We ran r2SCAN+U on FeSc2SnO6 (space group P1) and found that its mean Fe Bader volume is 10.0 Å3, its mean Sc Bader volume is 8.5 Å3, its mean Sn Bader volume is 10.2 Å3 and its mean O Bader volume is 13.3 Å3.
We ran r2SCAN+rVV10 on monoclinic Cs3LaPu2Se6 (space group C2/m, #12) and found that its ΔE_f is -1.92 eV per atom.
We ran r2SCAN on monoclinic InNa5S4 (space group P21/m, #11) and found that its average Bader charge of Na is 0.85 e, its average Bader charge of In is 1.27 e and its average Bader charge of S is -1.38 e.
We ran r2SCAN on rhombohedral Al6AuBa2Pd (space group R-3m, #166) and found that its optical dielectric constant (real part, 633 nm) is 3.2 and its ε″(633 nm) is 25.
We ran r2SCAN on tetragonal PdRh3Zn4 (space group I4/mmm, #139) and found that its absorption cross section per particle volume (C_abs/V) for a small sphere immersed in water, 400 to 700 nm is 19 μm²/μm³ and its absorption cross section per particle volume (C_abs/V) for a small sphere immersed in water, 700 to 1350 nm is 7.2 μm²/μm³.
We ran r2SCAN+U on rhombohedral F6MnSn (space group R-3, #148) and found that its θ_CW is -16 K.
When C10H8N2O4 (space group P21) is calculated with r2SCAN+rVV10, the hole mass 9° off the a-axis is 8.7 m_e, the hole eff. mass (b direction) is 11 m_e and the m_h at 9° to the (001) plane normal is 25 m_e.
We ran r2SCAN on hexagonal CaCu2Ga (space group P63/mmc, #194) and found that its Drude plasma energy ħΩ_p is 6.34 eV, its root-mean-square Fermi velocity is 8.87 ×10⁵ m/s, its resistivity–mean free path product (ρλ) is 11.5 ×10⁻¹⁶ Ω m², its ħω_p,min is 3.29 eV, its maximum plasma energy ħω_p is 7.41 eV and its best-axis ρλ is 8.73 ×10⁻¹⁶ Ω m².
When Y2WO6 (space group P42/mnm) is calculated with r2SCAN, the energy separation between the two highest valence bands is 0.18 eV.
When orthorhombic IrPtSn4Sr2 (space group Amm2, #38) is calculated with r2SCAN (remark: metallic, and in good metals electrons carry most of the heat), the K/G is 2.12, the longitudinal wave velocity is 3.48 km/s, the speed of sound (transverse waves) is 1.87 km/s, the v_m is 2.09 km/s, the T_D is 214 K and the κ_L,min is 0.47 W/m-K.
We ran r2SCAN on monoclinic DyNa2S4Y (space group P2/m, #10) (remark: 4f levels left out) and found that its energy above the ground-state hull is 0.0 meV/atom and its mass density is 3.91 g/cm3.
We ran r2SCAN on orthorhombic Cu2Ga3NiScZr2 (space group Amm2, #38) and found that its Drude plasma energy ħΩ_p is 2.85 eV, its root-mean-square Fermi velocity is 2.70 ×10⁵ m/s, its resistivity–mean free path product (ρλ) is 18.0 ×10⁻¹⁶ Ω m², its ħω_p,min is 2.10 eV, its maximum plasma energy ħω_p is 3.88 eV and its best-axis ρλ is 10.0 ×10⁻¹⁶ Ω m².